1. monoclinic HfO2 [P21/c, monoclinic], pair made of H in an interstitial position and a Zr substitutional on Hf (H_i–Zr_Hf), net spin moment: 0 μB for charge +1, 1 μB for charge 0: DD-r2SCAN (remark: one charge is never the lowest (negative U); such values missed their lab check) vertical photoionization energy for electron emission from charge state 0 1.98 eV